Computed values

At the hybrid DFT (HSE06) level, the Zr_Hf–Ta_Hf complex in polar orthorhombic HfO2 in Pca2_1 (charge -1, spin 1, about C1 symmetry, nucleus: Hf with 7 O at 2.05 to 2.22 Å, 3.46 Å from the atom with the most spin) (remark: hardly checked against measurements for such a metal; the electron may be partly the host's own; the isotropic part lacks core polarization) shows a ¹⁷⁷Hf isotropic hyperfine parameter a_iso of 9.26 MHz and a dipolar ¹⁷⁷Hf hyperfine coupling constant T (A∥ = a_iso + 2T) of -0.29 MHz.